With DD-r²SCAN, we obtain for Ge_{Zr} in baddeleyite (ZrO2) (spin-polarized, total moment 0 μB at charge state 0 and 1 μB at charge state -1) (remark: one charge is never the lowest (negative U); from an extrapolated curve; such barriers missed their lab check, and real ones can be far lower) a classical electron-capture energy barrier from the crossing of the configuration-coordinate curves, initial charge 0 of 0.01 eV and a ΔE_b for e⁻ capture (Marcus), initial charge state 0 of 0.01 eV.

With HSE06, we obtain for P_{Si} in HfSiO4 (I4_1/amd, No. 141) (spin-polarized, total moment 1 μB at charge state -2 and 0 μB at charge state -3) (remark: one charge is never the lowest (negative U); it has rearranged away from the named sites; one vibration describes it poorly; such barriers missed their lab check, and real ones can be far lower) a classical electron-capture energy barrier from the crossing of the configuration-coordinate curves, initial charge -2 of 0.26 eV, a ΔE_b for e⁻ capture (Marcus), initial charge state -2 of 0.05 eV and a hole capture barrier from Marcus theory (initial charge state -3) of 1.65 eV.

With HSE06, we obtain for Hf_{i} in monoclinic HfO2 (spin-polarized, total moment 1 μB at charge state +3 and 0 μB at charge state +2) (remark: such barriers missed their lab check, and real ones can be far lower) a classical electron-capture energy barrier from the crossing of the configuration-coordinate curves, initial charge +3 of 0.53 eV and a ΔE_b for e⁻ capture (Marcus), initial charge state +3 of 0.30 eV.

With HSE06, we obtain for V_{N} in β-Si3N4 (P6_3/m, No. 176) (N sublattice position coordinated by 3 Si atoms, mean separation 1.74 Å, total spin magnetization 1 μB (charge state 0), 0 μB (charge state -1), metastable state of the 0 defect) (remark: from an extrapolated curve; such barriers missed their lab check, and real ones can be far lower) a classical electron-capture energy barrier from the crossing of the configuration-coordinate curves, initial charge 0 of 0.86 eV.